LDA predicts that Cu4AlSn (F-43m) (remark: doubtful: it includes the strain energy of another functional's geometry) has a formation energy of -0.03 eV/atom. PET-MAD-S 1.6+D3(BJ) (machine-learned potential) gives Li2LaBiSe2S2 (P2/m) an elastic Debye temperature of 252.0 K. r²SCAN predicts that InLiSn (F-43m) has a density of states within about 0.2 eV of the Fermi level of 0.415 states/eV per atom, a mean Fermi velocity of 11.42 10⁵ m/s, a Drude plasma energy (mean over directions) of 8.011 eV and a resistivity times mean free path, ρλ (mean over directions) of 9.388 10⁻¹⁶ Ω m². rVV10 predicts that Hf2SnS3Se3 (R3) (in the unit cell of Hf2TiS3Se3) has a lowest optical phonon at the zone centre (negative if imaginary) of 47.24 cm⁻¹. PET-OMat-S (machine-learned potential) gives SrCaMgS3 (C2/c) a shear modulus (Hill average) of 35.20 GPa, a Young's modulus (Hill average) of 87.44 GPa, a Poisson's ratio (Hill average) of 0.242, a longitudinal speed of sound in a polycrystal of 5.896 km/s, a transverse speed of sound in a polycrystal of 3.439 km/s and an elastic Debye temperature of 398.9 K. HSE predicts that hcp metallic silver ([11-20]–[0001] shear strain: +2.25%) has a density of states within about 0.2 eV of the Fermi level of 0.251 states/eV per atom, a mean Fermi velocity of 14.54 10⁵ m/s, an energy relative to the unstrained cell of 0.237 meV/atom and a shear stress of 0.410 GPa. LDA predicts that NbCo2Cu (Fm-3m) ((001) in-plane biaxial strain of +1.5%) has a density of states within about 0.2 eV of the Fermi level of 0.362 states/eV per atom, a mean Fermi velocity of 3.689 10⁵ m/s, an energy relative to the unstrained cell of 1.577 meV/atom and a mean in-plane stress, positive in tension of 2.028 GPa. WC predicts that TaB (Cmcm) (+0.8% biaxial strain in the (001) plane) has a theoretical band gap of 0.00 eV. As measured, unstrained TaB (Cmcm) has a band gap of 0 eV (a metal, no gap).